According to r2SCAN, Ba2Pd3ZnGa4 in P-4m2, tetragonal has a lightness (L*) of 86, a CIE a* of -5, a color parameter b* of 11 and a chroma (C*_ab) of 12.

At the r2SCAN level, CaMgPtSn in Cmc21 shows a lightness (L*) of 73, a CIE a* of 3, a color parameter b* of -1 and a chroma (C*_ab) of 3.

According to r2SCAN, ordered Pd3In0.75Al0.25 in P4/mmm, tetragonal has a lightness (L*) of 86, a CIE a* of -2, a color parameter b* of 6 and a chroma (C*_ab) of 7.

At the r2SCAN level, Rh3Al4 in R-3m, rhombohedral shows a lightness (L*) of 79, a CIE a* of -1, a color parameter b* of 3 and a chroma (C*_ab) of 4.

According to r2SCAN, Y2Al in Pnma, orthorhombic has a lightness (L*) of 78, a CIE a* of -1, a color parameter b* of 5 and a chroma (C*_ab) of 5.

According to r2SCAN, MgAu6Ge2 in C2/m has a lightness (L*) of 84, a CIE a* of 0.00, a color parameter b* of 4 and a chroma (C*_ab) of 4.

According to r2SCAN, Sr2Ir3PtSi4 in P-4m2, tetragonal has a lightness (L*) of 77, a CIE a* of 9, a color parameter b* of 6 and a chroma (C*_ab) of 10.

At the r2SCAN level, CaCuAu4 in C2/m shows a lightness (L*) of 81, a CIE a* of 2, a color parameter b* of 8 and a chroma (C*_ab) of 8.

According to r2SCAN, ScHfGaGe3 in Amm2, orthorhombic has a lightness (L*) of 78, a CIE a* of 2, a color parameter b* of -1 and a chroma (C*_ab) of 2.

At the r2SCAN level, NbRuGa in P6_3/mmc, hexagonal shows a lightness (L*) of 82, a CIE a* of -1, a color parameter b* of -3 and a chroma (C*_ab) of 3.

At the r2SCAN level, Sc4Cu3Au in Pmmm, orthorhombic shows a lightness (L*) of 67, a CIE a* of 9, a color parameter b* of 12 and a chroma (C*_ab) of 15.

At the r2SCAN level, Ba2IrPt3Sb4 in P-4m2, tetragonal shows a lightness (L*) of 73, a CIE a* of 0.00, a color parameter b* of 9 and a chroma (C*_ab) of 9.